First-principles data

Formula; Space group; System; Theory; Remark; Result
interstitial Mo in amorphous Ge₂As₃Se₅; -; lowest-energy site per supercell, averaged over supercells; DD-PBE0 on r2SCAN geometries; "not checked against measurements; a learned potential made the glass; the guest binds to a flaw of the glass in some cells"; "charge-state transition level (3+/+) referenced to the VBM 0.36 eV; charge-state transition level (+/0) referenced to the VBM 0.36 eV"
HfC; Fm3̄m; indium on the carbon site, element-rich limits at μi = μi(pure element) or where a vacancy formation energy reaches zero, other compounds neglected; RPBE on r2SCAN geometries; not checked against measurements; "defect formation energy of dissolved In, Hf-rich chemical potentials, bulk In reference 5.48 eV; defect formation energy of dissolved In, C-rich chemical potentials, bulk In reference 6.60 eV"
Si(111), with one H on each top Si atom; -; etch step (*Si)3Si(CH3) + H2O(g) → (*Si)2Si(CH3)(OH) + *SiH (H2O breaking the Si-Si back bond), 1.15 nm² cell; transition-state theory on rev-vdW-DF2//r2SCAN+rVV10; r2SCAN+rVV10 missed its lab check on barriers; "log10 of the forward rate per vacant site (s⁻¹) from the gas at a reactant partial pressure of 1 Torr and 25 °C -29.7; log10 of the forward rate per vacant site (s⁻¹) from the gas at a reactant partial pressure of 1 Torr and 250 °C -16.2; log10 of the forward rate per vacant site (s⁻¹) from the gas at a reactant partial pressure of 1 Torr and 600 °C -8.8; log10(k/s⁻¹) for barrier crossing from the adsorbed state at 25 °C -23.9"
the reaction MoF5* + SiI3* → MoF4* + SiFI3* on Si-terminated Mo5Si3(110); -; -; harmonic transition-state theory on RPBE//rev-vdW-DF2; -; "base-10 logarithm of the per-site forward rate constant in s⁻¹ at 200 °C and unit coverages 7.0; base-10 logarithm of the per-site forward rate constant in s⁻¹ at 300 °C and unit coverages 8.1; base-10 logarithm of the per-site forward rate constant in s⁻¹ at 400 °C and unit coverages 9.0"
the reaction Rh(EtCp)(CO)2* → Rh(EtCp)(CO)* + CO* on Rh(111) precovered with 7.6 CO per nm²; -; 1.57 nm² cell; RPBE//rev-vdW-DF2; any barrier to entering the layer is left out; ETS − E(gas-phase reactant) -0.07 eV
prereaction complex for the ligand exchange TaH(CH₃)₂Cl₂(g) + AlH₃(g) → TaH₂(CH₃)Cl₂(g) + AlH₂(CH₃)(g); -; calculated as a singlet; PW6B95-D3(BJ)//ωB97X-D3(BJ); not checked against measurements; relative enthalpy ΔH at 298 K (isolated reactants taken as zero) -117.7 kJ mol⁻¹
α-In₂Se₃-type single layer of AlInS₂Se whose five atomic planes run S, Al, Se, In, S from the bottom up; -; fixed-lattice uniform reversal, polar form with bottom tetrahedral metal; r²SCAN; not checked against measurements; "polarization reversal barrier out of the polar state 204.22 meV per 5-atom cell; polarization switching barrier from the reversed state back to the polar state 51.26 meV per 5-atom cell"
TiSi2; Fddd; Ca migration by the vacancy mechanism, on Si's site, paired with a vacancy of Si, axes a < b < c; PBEsol on r2SCAN geometries; "not checked against measurements; activation energies built on it missed their lab check"; "activation energy for migration in the [11̄0] direction 1.86 eV; upper-bound activation energy for migration in three dimensions 1.94 eV; maximum saddle-point energy of the dopant-moving jumps, with the lowest dopant–vacancy pair as zero 1.68 eV"
gas-phase ligand exchange Nb((CH3)3CN)(N(CH3)2)3 + SiH2I2 → Nb((CH3)3CN)(N(CH3)2)2I + SiH2IN(CH3)2; -; -; ωB97M-V//ωB97X-D3(BJ); -; "Eckart tunnelling correction κ for the highest-energy TS at 100 °C 1; Eckart tunnelling correction κ for the highest-energy TS at 200 °C 1; Eckart tunnelling correction κ for the highest-energy TS at 300 °C 1; Eckart tunnelling correction κ for the highest-energy TS at 400 °C 1"
wurtzite-phase GaN(0001) capacitor with NbO₂-terminated SrNbO₃(001) top and bottom electrodes shorted together; -; 8 cation planes thick, cubic perovskite SrNbO3 strained to fit the film, single domain, at the interface that the polarization points toward; r2SCAN+rVV10; "not checked against measurements; an interface reacted; the film reconstructed here"; "interplanar distance from the film's interfacial cation layer to the nearest electrode plane 3.07 Å; intralayer buckling of the electrode's 1st layer 1.18 Å; electrode Bader charge (half nearest the interface) 1.66 e/nm²; average Bader charge of the film's outermost N atoms -1.54 e; largest outward offset of the film's N from its terminal cation layer 1.39 Å"
AlN(101̄0) terminated by Al–NH₂ and N–H groups (one per surface Al and N, respectively); -; reaction NH2* + H2O2 → OOH* + NH3 (surface group's replacement), lateral cell size 0.93 nm²; r2SCAN+rVV10; -; ΔZPE of adsorption prior to reaction 0.07 eV
Zn_Hf near the a-HfO₂/a-In₃GaZn₂O₈ interface; -; 2.0 Å from interface 1 in a-HfO₂, coordinated by 8 O; HSE; one site in one model; "total spin magnetization in charge state +1 1 μ_B; shortest interatomic distance from the Zn atom to a bonded neighbour, O, charge state +1 1.863 Å; intrinsic atomic orbital (IAO) partial charge of Zn in charge state +1 1.49 e; largest Hirshfeld-projected spin on any one atom, an O atom, charge state +1 0.47 μ_B"